Relaxed structures from a DFT study of W on Si's site at the 30° Shockley partial in Si (Fd-3m)

They can include metastable forms and reference structures, such as a clean host or a free molecule. Learned potentials proposed many of the starting structures, and made any amorphous part.

The defect in the dipole's cell (Si575W), relaxed in r2SCAN:
576
Lattice="20.5541 -18.8822 0.9265 19.5229 18.8822 -0.7957 0 0 15.3992" pbc="T T T"
Si 11.992 9.03 -0.32
Si 27.574 9.808 -0.259
Si 16.501 5.891 -0.152
Si 25.393 6.66 -0.161
Si 25.367 9.01 -0.178
Si 14.224 9.835 -0.219
Si 14.238 12.213 -0.219
Si 16.554 3.534 -0.082
Si 23.232 3.525 -0.054
Si 23.18 5.877 -0.116
Si 18.728 6.669 -0.12
Si 18.706 9.026 -0.142
Si 20.931 9.805 -0.133
Si 20.936 12.162 -0.112
Si 23.158 12.944 -0.133
Si 16.485 12.97 -0.137
Si 16.531 15.332 -0.08
Si 23.19 15.301 -0.073
Si 21.024 2.74 -0.036
Si 18.778 16.112 -0.039
Si 12.381 -0.412 0.143
Si 18.927 -0.395 0.084
Si 14.554 0.389 0.071
Si 21.136 0.386 0.066
Si 12.423 -2.78 0.267
Si 25.761 -2.747 0.266
Si 28.09 -6.664 0.41
Si 10.289 -6.038 0.438
Si 10.284 -3.729 0.437
Si 30.325 -5.847 0.516
Si 30.336 -3.462 0.458
Si 8.052 -6.739 0.556
Si 5.875 -2.779 0.668
Si 32.59 -2.691 0.803
Si 5.949 -0.397 0.841
Si 3.785 0.406 0.924
Si 39.484 -0.398 1.019
Si 37.269 0.404 1.037
Si 32.771 -0.335 1.187
Si 4.062 2.76 1.154
Si 6.331 3.526 1.24
Si 6.378 5.891 1.317
Si 33.107 3.624 1.431
Si 33.137 5.958 1.487
Si 8.627 6.644 1.519
Si 28.695 6.733 1.65
Si 10.877 9.834 1.582
Si 9.183 -0.627 1.717
Si 10.952 2.692 1.681
Si 30.905 2.887 1.7
Si 13.139 5.879 1.681
Si 15.353 9.042 1.72
Si 28.688 9.065 1.653
Si 13.177 3.516 1.764
Si 26.546 3.542 1.823
Si 19.846 5.882 1.815
Si 26.506 5.894 1.762
Si 15.368 6.676 1.754
Si 22.065 6.662 1.81
Si 22.039 9.015 1.79
Si 17.587 9.816 1.776
Si 24.257 9.794 1.757
Si 24.253 12.143 1.775
Si 17.599 12.177 1.792
Si 19.831 12.955 1.818
Si 17.683 2.747 1.869
Si 24.349 2.743 1.877
Si 19.901 3.527 1.878
Si 19.876 15.313 1.878
Si 22.105 16.103 1.872
Si 15.604 -0.398 2.044
Si 22.267 -0.401 1.996
Si 28.81 -0.381 1.99
Si 11.245 0.365 2.038
Si 17.811 0.394 2.008
Si 24.466 0.39 1.968
Si 17.948 -16.119 2.077
Si 20.179 -15.324 2.064
Si 20.239 -12.966 2.145
Si 20.181 -3.535 2.118
Si 15.729 -2.751 2.131
Si 22.399 -2.754 2.127
Si 15.825 -12.152 2.203
Si 22.469 -12.182 2.164
Si 15.826 -9.804 2.231
Si 22.487 -9.822 2.197
Si 18.042 -9.023 2.193
Si 24.72 -9.043 2.245
Si 18.019 -6.671 2.182
Si 24.71 -6.681 2.227
Si 13.573 -5.902 2.246
Si 20.236 -5.889 2.173
Si 13.53 -3.549 2.195
Si 26.905 -3.53 2.23
Si 26.941 -5.894 2.306
Si 9.168 -2.887 2.328
Si 29.129 -2.71 2.31
Si 30.871 0.616 2.268
Si 29.202 -9.856 2.404
Si 11.389 -9.058 2.358
Si 11.377 -6.722 2.376
Si 31.451 -6.667 2.466
Si 6.944 -5.966 2.502
Si 6.959 -3.625 2.545
Si 33.695 -5.897 2.641
Si 33.74 -3.532 2.701
Si 7.248 0.36 2.694
Si 36.005 -2.768 2.793
Si 2.7 -0.408 2.831
Si 0.505 0.399 2.862
Si 36.269 -0.41 2.989
Si 34.105 0.398 3.036
Si 7.476 2.701 3.148
Si 34.198 2.77 3.295
Si 32.029 6.724 3.432
Si 9.747 3.429 3.536
Si 9.754 5.82 3.478
Si 11.995 9.024 3.532
Si 29.791 3.72 3.589
Si 29.792 6.027 3.575
Si 11.99 6.644 3.579
Si 14.232 9.813 3.639
Si 27.581 9.813 3.605
Si 14.254 12.18 3.65
Si 14.322 2.737 3.732
Si 27.656 2.763 3.745
Si 16.496 5.893 3.7
Si 23.184 5.882 3.738
Si 18.725 6.669 3.732
Si 25.394 6.674 3.692
Si 18.704 9.028 3.708
Si 25.369 9.023 3.676
Si 20.931 9.808 3.717
Si 20.939 12.167 3.736
Si 23.165 12.945 3.717
Si 16.495 12.954 3.724
Si 21.028 2.743 3.815
Si 16.547 3.532 3.772
Si 23.236 3.529 3.797
Si 16.549 15.313 3.789
Si 23.207 15.305 3.774
Si 18.788 16.105 3.822
Si 18.956 -0.394 3.93
Si 25.524 -0.402 3.935
Si 21.16 0.39 3.917
Si 27.696 0.396 3.891
Si 21.271 -16.119 3.979
Si 16.881 -15.31 4.03
Si 23.514 -15.326 4.011
Si 19.059 -2.748 4.033
Si 12.228 -0.428 4.049
Si 14.444 0.387 3.952
Si 16.92 -12.955 4.106
Si 23.577 -12.966 4.091
Si 19.14 -12.171 4.08
Si 19.148 -9.814 4.113
Si 21.372 -9.034 4.118
Si 21.352 -6.677 4.106
Si 16.906 -5.89 4.108
Si 23.578 -5.9 4.136
Si 16.851 -3.537 4.056
Si 23.527 -3.544 4.074
Si 12.416 -2.773 4.126
Si 25.747 -2.75 4.116
Si 25.819 -12.192 4.159
Si 25.845 -9.824 4.183
Si 14.716 -9.025 4.166
Si 14.695 -6.677 4.158
Si 12.511 -9.828 4.251
Si 28.085 -9.044 4.301
Si 28.093 -6.664 4.255
Si 10.244 -5.913 4.298
Si 10.224 -3.553 4.302
Si 30.342 -3.454 4.293
Si 8.045 -6.724 4.417
Si 30.331 -5.844 4.351
Si 5.913 -2.803 4.513
Si 32.631 -2.739 4.626
Si 6.117 -0.437 4.631
Si 3.904 0.386 4.731
Si 30.934 0.609 4.73
Si 32.997 -0.405 4.939
Si 39.509 -0.409 4.917
Si 37.329 0.401 4.955
Si 4.078 2.75 4.994
Si 6.343 3.514 5.073
Si 33.137 3.616 5.247
Si 6.385 5.883 5.158
Si 33.146 5.952 5.324
Si 30.944 2.855 5.406
Si 8.631 6.641 5.363
Si 10.876 9.837 5.428
Si 10.923 2.679 5.546
Si 13.129 5.868 5.536
Si 28.701 6.717 5.538
Si 28.693 9.054 5.523
Si 13.16 3.5 5.62
Si 26.505 5.896 5.615
Si 15.361 6.668 5.611
Si 15.352 9.033 5.584
Si 22.038 9.017 5.642
Si 17.588 9.809 5.631
Si 24.257 9.79 5.614
Si 24.248 12.14 5.635
Si 28.996 -0.359 5.738
Si 17.689 2.75 5.717
Si 24.35 2.741 5.731
Si 19.907 3.529 5.73
Si 26.546 3.545 5.663
Si 19.849 5.884 5.667
Si 22.068 6.664 5.662
Si 17.604 12.169 5.651
Si 19.836 12.952 5.671
Si 19.886 15.311 5.735
Si 22.116 16.104 5.72
Si 17.83 0.396 5.834
Si 17.962 -16.115 5.933
Si 20.187 -15.317 5.921
Si 15.634 -0.399 5.853
Si 22.254 -0.402 5.872
Si 24.452 0.387 5.856
Si 20.241 -12.96 5.996
Si 15.832 -12.151 6.046
Si 22.47 -12.175 6.016
Si 22.49 -9.815 6.047
Si 18.042 -9.023 6.043
Si 18.017 -6.671 6.035
Si 20.234 -5.89 6.025
Si 13.535 -3.555 6.044
Si 20.178 -3.536 5.971
Si 15.734 -2.753 5.974
Si 22.394 -2.756 5.98
Si 11.088 0.347 5.989
Si 15.827 -9.803 6.08
Si 24.723 -9.036 6.096
Si 24.718 -6.673 6.075
Si 13.578 -5.907 6.088
Si 26.921 -3.515 6.071
Si 29.157 -2.695 6.148
Si 11.39 -9.065 6.181
Si 11.38 -6.729 6.177
Si 26.952 -5.883 6.151
Si 29.203 -9.858 6.251
Si 31.447 -6.663 6.313
Si 9.14 -2.876 6.307
Si 6.937 -5.97 6.369
Si 6.941 -3.63 6.43
Si 33.696 -5.911 6.495
Si 33.744 -3.55 6.555
Si 36.003 -2.77 6.648
Si 2.764 -0.408 6.65
Si 7.081 0.389 6.646
Si 0.569 0.397 6.707
Si 36.223 -0.407 6.863
Si 34.051 0.433 6.884
Si 9.136 -0.622 6.959
Si 7.444 2.719 7.019
Si 34.184 2.785 7.141
Si 9.745 5.828 7.332
Si 32.038 6.717 7.272
Si 9.73 3.439 7.393
Si 29.858 3.531 7.416
Si 29.846 5.892 7.413
Si 11.984 6.649 7.43
Si 11.991 9.03 7.383
Si 25.37 9.005 7.533
Si 14.227 9.824 7.498
Si 27.58 9.797 7.464
Si 14.246 12.196 7.518
Si 14.333 2.736 7.579
Si 27.669 2.758 7.577
Si 16.553 3.535 7.621
Si 16.5 5.893 7.552
Si 23.184 5.88 7.592
Si 18.727 6.67 7.583
Si 25.402 6.654 7.555
Si 18.705 9.027 7.563
Si 20.93 9.807 7.57
Si 20.935 12.164 7.593
Si 23.156 12.945 7.571
Si 16.492 12.959 7.577
Si 16.544 15.318 7.648
Si 23.188 15.302 7.632
Si 27.865 0.422 7.688
Si 21.031 2.74 7.669
Si 23.243 3.53 7.651
Si 18.789 16.108 7.674
Si 21.287 -16.118 7.828
Si 12.378 -0.412 7.843
Si 18.921 -0.395 7.791
Si 25.652 -0.4 7.753
Si 14.551 0.389 7.772
Si 21.129 0.386 7.778
Si 16.879 -15.312 7.882
Si 23.528 -15.327 7.854
Si 23.582 -12.967 7.935
Si 19.141 -12.171 7.93
Si 16.845 -3.535 7.909
Si 23.537 -3.536 7.92
Si 19.054 -2.749 7.886
Si 16.922 -12.956 7.953
Si 25.825 -12.197 8.004
Si 19.151 -9.814 7.963
Si 25.847 -9.827 8.031
Si 14.712 -9.031 8.016
Si 21.374 -9.031 7.969
Si 14.686 -6.681 8.011
Si 21.359 -6.674 7.955
Si 16.897 -5.89 7.959
Si 23.585 -5.895 7.984
Si 12.422 -2.78 7.968
Si 25.765 -2.753 7.962
Si 12.499 -9.819 8.098
Si 28.086 -9.045 8.149
Si 28.093 -6.664 8.104
Si 10.288 -6.037 8.14
Si 10.282 -3.728 8.138
Si 30.334 -3.448 8.147
Si 30.33 -5.841 8.202
Si 8.054 -6.746 8.271
Si 5.873 -2.778 8.372
Si 32.626 -2.752 8.474
Si 5.944 -0.396 8.546
Si 3.778 0.406 8.634
Si 33.032 -0.426 8.789
Si 39.53 -0.405 8.757
Si 37.335 0.399 8.805
Si 4.06 2.76 8.857
Si 6.33 3.526 8.94
Si 6.377 5.891 9.018
Si 33.136 3.592 9.121
Si 33.149 5.936 9.164
Si 8.626 6.646 9.219
Si 10.874 9.842 9.28
Si 9.181 -0.625 9.416
Si 10.95 2.693 9.38
Si 30.953 2.782 9.359
Si 13.136 5.88 9.382
Si 28.736 6.656 9.362
Si 15.352 9.038 9.435
Si 28.708 9.015 9.366
Si 13.174 3.516 9.464
Si 26.588 3.503 9.524
Si 19.846 5.881 9.518
Si 26.53 5.863 9.475
Si 15.366 6.674 9.46
Si 22.065 6.662 9.513
Si 22.039 9.015 9.493
Si 17.586 9.815 9.483
Si 24.257 9.792 9.461
Si 24.254 12.142 9.478
Si 17.598 12.176 9.506
Si 19.83 12.955 9.525
Si 31.057 0.451 9.576
Si 17.684 2.745 9.569
Si 24.373 2.738 9.577
Si 19.903 3.526 9.579
Si 19.877 15.312 9.592
Si 22.105 16.104 9.579
Si 15.599 -0.4 9.745
Si 22.288 -0.402 9.694
Si 28.92 -0.435 9.655
Si 11.242 0.366 9.738
Si 17.805 0.392 9.71
Si 24.499 0.39 9.655
Si 17.964 -16.115 9.783
Si 20.19 -15.321 9.768
Si 20.242 -12.964 9.845
Si 20.186 -3.534 9.819
Si 15.727 -2.754 9.831
Si 22.406 -2.754 9.828
Si 15.834 -12.159 9.896
Si 22.471 -12.181 9.864
Si 15.827 -9.809 9.927
Si 22.488 -9.821 9.896
Si 18.043 -9.025 9.891
Si 24.72 -9.045 9.945
Si 18.02 -6.672 9.881
Si 24.71 -6.684 9.924
Si 13.572 -5.907 9.945
Si 20.239 -5.889 9.873
Si 13.528 -3.553 9.894
Si 26.903 -3.544 9.923
Si 26.94 -5.903 10.003
Si 9.167 -2.885 10.028
Si 29.132 -2.755 10.025
Si 29.2 -9.852 10.105
Si 11.393 -9.069 10.053
Si 11.376 -6.729 10.074
Si 31.443 -6.657 10.169
Si 6.943 -5.963 10.206
Si 6.959 -3.623 10.247
Si 33.68 -5.87 10.361
Si 33.701 -3.493 10.448
Si 7.249 0.363 10.395
Si 35.983 -2.763 10.5
Si 2.704 -0.408 10.553
Si 0.51 0.397 10.6
Si 36.224 -0.406 10.719
Si 34.045 0.4 10.801
Si 7.475 2.703 10.849
Si 34.206 2.77 11
Si 32.081 6.722 11.121
Si 9.747 3.431 11.236
Si 9.753 5.823 11.178
Si 11.991 9.031 11.233
Si 29.815 3.631 11.267
Si 29.875 5.97 11.305
Si 11.988 6.649 11.279
Si 14.224 9.828 11.345
Si 27.588 9.799 11.297
Si 14.32 2.736 11.431
Si 16.495 5.888 11.401
Si 23.189 5.877 11.435
Si 18.723 6.668 11.432
Si 25.405 6.658 11.392
Si 18.704 9.026 11.41
Si 25.374 9.011 11.374
Si 20.93 9.807 11.418
Si 14.237 12.202 11.363
Si 20.941 12.165 11.439
Si 23.165 12.947 11.417
Si 16.482 12.968 11.43
Si 21.037 2.74 11.512
Si 27.683 2.736 11.481
Si 16.546 3.529 11.471
Si 23.248 3.523 11.494
Si 16.524 15.33 11.5
Si 23.21 15.305 11.475
Si 18.77 16.109 11.527
Si 18.962 -0.395 11.626
Si 25.582 -0.399 11.612
Si 21.169 0.388 11.61
Si 21.27 -16.118 11.688
Si 16.885 -15.305 11.731
Si 23.514 -15.325 11.716
Si 19.062 -2.749 11.732
Si 12.227 -0.43 11.748
Si 27.807 0.291 11.678
Si 14.441 0.386 11.652
W 30.178 1.166 11.728
Si 16.925 -12.951 11.806
Si 23.575 -12.966 11.793
Si 19.143 -12.166 11.78
Si 19.152 -9.81 11.813
Si 21.377 -9.028 11.818
Si 21.36 -6.67 11.806
Si 16.908 -5.89 11.807
Si 23.588 -5.892 11.836
Si 16.853 -3.538 11.755
Si 23.545 -3.533 11.775
Si 12.416 -2.776 11.824
Si 25.777 -2.751 11.824
Si 25.817 -12.192 11.86
Si 12.518 -9.827 11.947
Si 25.842 -9.825 11.884
Si 14.724 -9.026 11.864
Si 14.698 -6.678 11.857
Si 28.08 -9.045 12.003
Si 28.084 -6.667 11.959
Si 10.246 -5.917 11.995
Si 10.225 -3.556 12
Si 30.325 -3.474 12.011
Si 8.049 -6.734 12.112
Si 30.316 -5.851 12.058
Si 5.914 -2.797 12.213
Si 32.521 -2.555 12.302
Si 6.125 -0.434 12.333
Si 32.41 -0.094 12.443
Si 3.915 0.388 12.437
Si 39.46 -0.405 12.639
Si 37.259 0.402 12.689
Si 4.08 2.752 12.696
Si 6.344 3.516 12.774
Si 33.15 3.659 12.948
Si 6.385 5.884 12.859
Si 33.161 5.985 13.04
Si 8.631 6.644 13.064
Si 10.874 9.843 13.131
Si 10.924 2.679 13.245
Si 13.128 5.869 13.234
Si 28.714 6.689 13.232
Si 28.7 9.036 13.207
Si 31.032 2.778 13.275
Si 13.16 3.501 13.318
Si 26.514 5.873 13.311
Si 15.36 6.667 13.308
Si 15.351 9.033 13.278
Si 22.039 9.013 13.338
Si 17.585 9.811 13.328
Si 24.256 9.79 13.306
Si 24.25 12.139 13.329
Si 17.602 12.172 13.346
Si 17.689 2.746 13.413
Si 24.354 2.735 13.431
Si 19.906 3.527 13.423
Si 26.558 3.517 13.391
Si 19.848 5.882 13.362
Si 22.067 6.661 13.356
Si 19.834 12.954 13.369
Si 19.882 15.312 13.43
Si 22.114 16.104 13.417
Si 15.635 -0.4 13.55
Si 17.832 0.393 13.529
Si 24.478 0.384 13.542
Si 17.945 -16.114 13.64
Si 20.175 -15.318 13.626
Si 22.272 -0.404 13.556
Si 29.09 -0.326 13.556
Si 20.236 -12.96 13.699
Si 22.466 -12.173 13.717
Si 15.846 -12.139 13.75
Si 22.491 -9.813 13.747
Si 18.048 -9.018 13.744
Si 18.021 -6.667 13.735
Si 20.238 -5.887 13.725
Si 13.535 -3.556 13.742
Si 20.183 -3.533 13.669
Si 15.733 -2.754 13.672
Si 22.401 -2.756 13.678
Si 11.091 0.347 13.689
Si 15.833 -9.794 13.782
Si 24.725 -9.031 13.797
Si 24.724 -6.665 13.778
Si 13.578 -5.909 13.786
Si 26.95 -3.492 13.787
Si 11.394 -9.071 13.878
Si 11.381 -6.733 13.874
Si 26.958 -5.868 13.857
Si 29.19 -2.664 13.876
Si 29.201 -9.855 13.953
Si 31.437 -6.657 14.017
Si 9.143 -2.877 14.006
Si 6.937 -5.966 14.057
Si 6.943 -3.628 14.123
Si 33.661 -5.834 14.18
Si 33.67 -3.44 14.225
Si 35.946 -2.734 14.34
Si 2.761 -0.408 14.345
Si 7.091 0.39 14.346
Si 0.564 0.398 14.398
Si 35.985 -0.359 14.534
Si 33.709 0.459 14.525
Si 9.141 -0.624 14.659
Si 7.448 2.721 14.718
Si 34.134 2.78 14.865
Si 9.747 5.829 15.031
Si 32.034 6.733 14.985
Si 9.733 3.44 15.092
Si 29.837 3.588 15.147
Si 29.834 5.934 15.138
Si 11.986 6.65 15.129
Si 14.334 2.736 15.276
Si 27.666 2.746 15.313
Si 27.824 0.398 15.388
Si 21.283 -16.118 15.527
Si 25.621 -0.398 15.47
Si 16.846 -15.319 15.584
Si 23.525 -15.327 15.554
Si 23.581 -12.967 15.635
Si 19.132 -12.175 15.633
Si 16.845 -3.534 15.607
Si 23.537 -3.538 15.622
Si 19.055 -2.749 15.583
Si 16.91 -12.961 15.661
Si 25.823 -12.197 15.704
Si 19.148 -9.817 15.664
Si 25.846 -9.827 15.731
Si 14.714 -9.025 15.717
Si 21.372 -9.033 15.669
Si 14.687 -6.677 15.711
Si 21.357 -6.675 15.656
Si 16.898 -5.887 15.659
Si 23.583 -5.895 15.685
Si 12.499 -9.807 15.804
Si 28.084 -9.044 15.85
